[RPBE on r2SCAN+rVV10 geometries] Pt(001)/P4mm-PbTiO₃(001)/Pt(001) junction in short circuit, 17 cation planes thick, ending in TiO2, fcc Pt strained to fit the film, abrupt single-domain model, with Nb in place of all the outermost cations at its top interface, polarized away from the top interface (remark: not checked against measurements): shift of the top interface's electron barrier from the stoichiometric interface's = -0.37 eV